Calculated properties

Within DFT-PBEsol, Ag2Au3In in No. 5 is found to have a lattice constant a of 8.780 Å, a lattice constant b of 5.024 Å, a lattice constant c of 5.542 Å, a density of 14.61 g/cm³, a mean distance to the nearest neighbour of 2.875 Å and a β of the conventional cell of 121.1 °.